First-principles data

With HSE06 hybrid DFT, we obtain for Mg on B's site next to a vacancy of N in h-BN (P63/mmc) (at the measured lattice, charge +1, spin 1/2, about Cs symmetry, nucleus: B with 3 N at 1.42 to 1.44 Å, 1.42 Å from the atom with the most spin, mean of 2 alike) a CQ(¹¹B) of 3.78 MHz, a ηQ of 0.09, a spin density integrated over the atom's Voronoi cell of 0.001 electrons, a Ns↑ − Ns↓ in the atom's PAW sphere of -0.002 electrons and a p-projected spin magnetization within the atom's PAW sphere of -0.004 electrons.